crystal  symmetry  method  result
Sc$_{3}$Ir$_{4}$Si$_{4}$  Immm  r²SCAN  worst-axis ρ$_{0λ}$ 36.0 ×10⁻¹⁶ Ω m²
CeAuSn  P6$_{3}$mc  r²SCAN  highest spin moment in any atom-centred sphere 1.04 Bohr magnetons; E(best non-AM order) − E(best AM order) -13 meV per magnetic atom
Na$_{14}$Cd$_{2}$O$_{9}$  P-3  r²SCAN  bulk/shear modulus ratio 1.87; speed of longitudinal sound waves 5.54 km/s; transverse speed of sound 3.10 km/s; mean sound speed 3.45 km/s; Debye temp. 419 K; minimum lattice contribution to the thermal conductivity 1.1 W m-1 K-1
KGeSe3  P-1  r2SCAN+rVV10  EFG V$_{zz}$ (K) 0.98 ×10²¹ V/m²; quadrupole asymmetry parameter for potassium 0.25; size of the K NMR quadrupolar coupling C$_{Q}$ 1.42 MHz; highest ν$_{NQR}$(K) 0.719 MHz; EFG V$_{zz}$ (Ge) -7.71 ×10²¹ V/m²; quadrupole asymmetry parameter for germanium 0.42
Cu$_{2}$CdSnTeSe$_{3}$  Cm  HSE06  theoretical smallest direct gap 0.60 eV; theoretical band gap in the presence of spin-orbit coupling 0.50 eV; theoretical min. direct gap (incl. SOC) 0.50 eV
BaLa$_{2}$Co$_{3}$O$_{9}$  P-3  HSE06  maximum absolute site-projected moment within Co spheres 1.93 Bohr magnetons; maximum absolute site-projected moment within O spheres 0.14 Bohr magnetons
CaLa$_{2}$Rh$_{4}$Sn$_{3}$  P-4m2  r²SCAN  size of the La NMR quadrupolar coupling C$_{Q}$ 29.3 MHz; highest ν$_{NQR}$(La) 5.95 MHz
KRhF6  R-3  r²SCAN  number of electrons in occupied 3p states per K atom 6.0; mean energy of the filled potassium 3p states measured from the valence band edge -10.50 eV; number of electrons in occupied 4d states per Rh atom 6.3; mean energy of the filled rhodium 4d states measured from the valence band edge -4.69 eV; number of electrons in occupied 2p states per F atom 5.5; mean energy of the filled fluorine 2p states measured from the valence band edge -3.28 eV
ScRhAl$_{5}$  P4/mmm  r²SCAN  electronic density of states at the Fermi level N(E$_{F}$) 0.30 per eV per atom
NaDyTe2  R-3m  r2SCAN+rVV10  m$_{e}$* (DOS) 1.2 m_0; effective density of states in the conduction band at 300 K 3.5e+19 per cm³; CB1–CB2 separation 2.06 eV; m$_{h}$ 0.51 m_0; hole DOS mass m$_{dh}$ 1.0 m_0; effective density of states for holes at T = 300 K 2.7e+19 per cm³
Al2Pd2Ce  P4/nmm  r²SCAN  absorptive part of the interband relative permittivity at 3 eV 5.3; absorptive part of the interband relative permittivity at 5 eV 6.7
TaNb$_{4}$W$_{4}$  I4/mmm  r²SCAN  intraband plasma frequency 6.25 eV; RMS Fermi velocity 6.11 ×10⁵ m/s; electrical resistivity times electron MFP 8.23 ×10⁻¹⁶ Ω m²; minimum unscreened plasma frequency 5.62 eV; largest principal plasma frequency 7.36 eV; ρλ product along the best axis 6.08 ×10⁻¹⁶ Ω m²